| Crystal | Space group | Theory | Result |
|---|---|---|---|
| tetragonal Nb2Hf4CrMnN6 | P4mm | DFT (r2SCAN) | energy above competing phases 63 meV/atom; states at Fermi level 0.26 per eV per atom |
| triclinic AlGa3O6 | P-1 | DFT (r2SCAN) | energy above competing phases 2 meV/atom; cohesive energy 5.31 eV/atom |
| triclinic CrAlGeSe5 | P-1 | r²SCAN+rVV10 | energy above competing phases 9 meV/atom |